compound & symmetry & case & method & remark & smallest-magnitude principal value of the ¹⁹⁷Au hyperfine tensor [MHz] & A(¹⁹⁷Au) principal value (second largest in magnitude) [MHz] & largest-magnitude ¹⁹⁷Au hyperfine A-tensor eigenvalue [MHz] & core-polarisation part of the ¹⁹⁷Au Fermi-contact coupling [MHz] \\
\hline
wurtzite GaN & P63mc & interstitial Au, charge +2, spin 1/2, about Cs symmetry, nucleus: Au with 2 N at 1.90 to 2.08 Å and 2 Ga at 2.33 to 2.42 Å, part of the defect, 1.9 Å from the atom with the most spin & DFT-HSE06 & transition-metal guests' couplings missed their lab check; the orbital term is left out, and may be large & -58.1 & -64.0 & -77.6 & -19.1 \\
silicon (Si) & - & gold–sodium complex (Au_Si–Na_i), charge +1, spin 1/2, about Cs symmetry, nucleus: Au with 4 Si at 2.42 to 2.49 Å and 1 Na at 2.68 Å, part of the defect, 2.42 Å from the atom with the most spin & DFT-HSE06 & transition-metal guests' couplings missed their lab check; the ground state is unsure & 0.97 & -44.1 & -62.1 & -1.24 \\